DFT results

compound	case	functional	remark	result
glassy Si2N2O	one Kr atom, at one cell's bottleneck, in a ring of 6 Si, 2 N and 4 O atoms, centred 1.98 Å from the nearest atom of the undisturbed glass, closest contact Kr to N 2.44 Å, at the transition state	r2SCAN+rVV10	a learned potential made the glass	highest harmonic frequency of the guest (host atoms fixed) 280 1/cm; harmonic vibrational frequency of the guest's 2nd highest mode with the glass atoms frozen 190 1/cm
OSG (SiCOH) with one methyl group per Si atom (modeled as Si22C22O33H66)	one CH4 molecule, at one cell's lowest site, centred 2.81 Å from the nearest atom of the undisturbed glass, closest contact H to H 2.43 Å, at rest	r2SCAN+rVV10	the glass is a bond-switching model	guest harm. vib. freq. (7th highest, glass fixed) 1320 1/cm; guest harm. vib. freq. (8th highest, glass fixed) 1310 1/cm; guest harm. vib. freq. (9th highest, glass fixed) 1300 1/cm; guest harm. vib. freq. (10th highest, glass fixed) 200 1/cm; guest harm. vib. freq. (11th highest, glass fixed) 160 1/cm; guest harm. vib. freq. (12th highest, glass fixed) 120 1/cm
a-C:H network whose H atomic fraction is 36% (represented by C96H54)	one CH4 molecule, at one cell's bottleneck, centred 1.52 Å from the nearest atom of the undisturbed glass, closest contact H to H 1.38 Å, at the transition state	r2SCAN+rVV10	the glass is a bond-switching model	highest harmonic frequency of the guest (host atoms fixed) 3410 1/cm; harmonic vibrational frequency of the guest's 2nd highest mode with the glass atoms frozen 3310 1/cm; guest harm. vib. freq. (3rd highest, glass fixed) 3260 1/cm; guest harm. vib. freq. (4th highest, glass fixed) 3100 1/cm; guest harm. vib. freq. (5th highest, glass fixed) 1610 1/cm; guest harm. vib. freq. (6th highest, glass fixed) 1570 1/cm
densified a-SiO2	one HCl molecule, at one cell's lowest site, centred 3.01 Å from the nearest atom of the undisturbed glass, closest contact H to O 2.04 Å, at rest	r2SCAN+rVV10	the glass is a bond-switching model; for the intact gas, which may also react with the glass	highest harmonic frequency of the guest (host atoms fixed) 2790 1/cm; harmonic vibrational frequency of the guest's 2nd highest mode with the glass atoms frozen 450 1/cm; guest harm. vib. freq. (3rd highest, glass fixed) 280 1/cm; guest harm. vib. freq. (4th highest, glass fixed) 140 1/cm; guest harm. vib. freq. (5th highest, glass fixed) 120 1/cm; guest harm. vib. freq. (6th highest, glass fixed) 90 1/cm